Calculated properties

WPtAg in P4/nmm, -2.4% biaxial strain in the (001) plane; PBEsol; lowest optical phonon frequency at Γ (imaginary shown as negative) 47.55 cm⁻¹
ReB2 in R-3m; PET-OMAD-S (machine-learned potential); lowest optical phonon frequency at Γ (imaginary shown as negative) 94.01 cm⁻¹
ZrCuPdAu in Pmmm; MACE-MPA-0 (machine-learned potential) (remark: doubtful: it relaxed to a cell whose proportions differ from the given one's by over 8%); lowest optical phonon frequency at Γ (imaginary shown as negative) 62.92 cm⁻¹
In2S in Cmcm, #63, -4.5% equibiaxial strain in (001), other strain components zero; HSE06; lowest optical phonon frequency at Γ (imaginary shown as negative) -55.64 cm⁻¹
WNb4 in I4/m, #87, +1.5% equibiaxial strain in (001), other strain components zero; PBEsol; lowest optical phonon frequency at Γ (imaginary shown as negative) 139.6 cm⁻¹
L1₂-ordered AgPt3, biaxial ε_∥ = +0.8%, (001) plane; EAM (force field); lowest optical phonon frequency at Γ (imaginary shown as negative) 97.73 cm⁻¹
Ca2GeS3 in P-3m1, #164; PBEsol (remark: doubtful); lowest optical phonon frequency at Γ (imaginary shown as negative) 44.46 cm⁻¹
Al3NiTi2 in R-3m, #166; PET-OMat-S (machine-learned potential); lowest optical phonon frequency at Γ (imaginary shown as negative) 109.0 cm⁻¹
La2AuAl7 in P4mm; PET-OMAD-S (machine-learned potential); lowest optical phonon frequency at Γ (imaginary shown as negative) 55.24 cm⁻¹
BiScO2I2 in P4mm, #99, in the unit cell of YBiO2I2; SevenNet-l3i5+D3(BJ) (machine-learned potential); lowest optical phonon frequency at Γ (imaginary shown as negative) -28.38 cm⁻¹
ZrTi2CuGa2 in I4/mmm; PBEsol; lowest optical phonon frequency at Γ (imaginary shown as negative) 89.91 cm⁻¹
HfSb2 in I4/mcm, #140; PBEsol; lowest optical phonon frequency at Γ (imaginary shown as negative) 56.88 cm⁻¹
2H-YCuO2 in P63/mmc; PBEsol; lowest optical phonon frequency at Γ (imaginary shown as negative) 36.12 cm⁻¹; lattice thermal conductivity (κ_xx + κ_yy + κ_zz)/3 at 300 K 16.97 W/m-K; basal-plane (⊥ c) lattice thermal conductivity at T = 300 K 15.59 W/m-K; lattice thermal conductivity in the c direction at 300 K 19.74 W/m-K; mean phonon thermal conductivity κ_ph at 300 K, excluding phonon-isotope scattering 17.22 W/m-K
GaPd2Y in Fm-3m, #225; PBEsol; lowest optical phonon frequency at Γ (imaginary shown as negative) 79.26 cm⁻¹
delta-Ni2Al3, uniaxial strain ε = -2% along [11-20]; HISS; lowest optical phonon frequency at Γ (imaginary shown as negative) 212.3 cm⁻¹
Al2PdIr2FeTi2 in P-4m2, #115; PBEsol; lowest optical phonon frequency at Γ (imaginary shown as negative) 97.77 cm⁻¹
CdNaCs2F6 in Fm-3m, #225, +3.6% equibiaxial strain in (001), other strain components zero; PBEsol; lowest optical phonon frequency at Γ (imaginary shown as negative) 53.67 cm⁻¹
ZnPt4Ag3 in I4/mmm, #139; PET-OMAD-S (machine-learned potential); lowest optical phonon frequency at Γ (imaginary shown as negative) 66.18 cm⁻¹
chalcopyrite GaCuSe2, uniaxial strain ε = +1.6% along [100]; CHGNet 0.3.0+D3(BJ) (machine-learned potential); lowest optical phonon frequency at Γ (imaginary shown as negative) 51.40 cm⁻¹
GaMn2Cr in Fm-3m, #225, biaxial ε_∥ = +2.4%, (001) plane; PBEsol (remark: doubtful); lowest optical phonon frequency at Γ (imaginary shown as negative) 95.44 cm⁻¹
IrKTe2 in P-3m1, #164; PBEsol0; lowest optical phonon frequency at Γ (imaginary shown as negative) 93.27 cm⁻¹
TiNbAs in P4/nmm; PET-OMAD-S (machine-learned potential); lowest optical phonon frequency at Γ (imaginary shown as negative) 96.90 cm⁻¹
GaAlB2P4 in Amm2, -3% biaxial strain in the (001) plane, other dimensions held; PBEsol; lowest optical phonon frequency at Γ (imaginary shown as negative) 89.77 cm⁻¹
ZnCa2O3 in Immm, #71, in the unit cell of Sr2ZnO3; r2SCAN; lowest optical phonon frequency at Γ (imaginary shown as negative) -169.0 cm⁻¹
PbAg2S2Te in Imm2, #44; PET-OMat-S (machine-learned potential); lowest optical phonon frequency at Γ (imaginary shown as negative) 29.98 cm⁻¹
Sn4GeTe5 in R-3m, #166; r2SCAN; lowest optical phonon frequency at Γ (imaginary shown as negative) -67.61 cm⁻¹
Ni4Mn3Co in P4/mmm, #123; PBEsol (remark: not the ground state); lowest optical phonon frequency at Γ (imaginary shown as negative) 95.07 cm⁻¹
Ti3N in Cmmm; HSE06; lowest optical phonon frequency at Γ (imaginary shown as negative) 163.8 cm⁻¹
WOI4 in I4/m; vdW-DF2; lowest optical phonon frequency at Γ (imaginary shown as negative) 44.16 cm⁻¹
AlAg5 in P4/mmm, #123; r2SCAN; lowest optical phonon frequency at Γ (imaginary shown as negative) 55.19 cm⁻¹
ZnAgCuGeS4 in I-4, #82; GAM; lowest optical phonon frequency at Γ (imaginary shown as negative) 59.45 cm⁻¹
Al4CdAs4S in R3m, #160; SevenNet-l3i5 (machine-learned potential); lowest optical phonon frequency at Γ (imaginary shown as negative) 40.01 cm⁻¹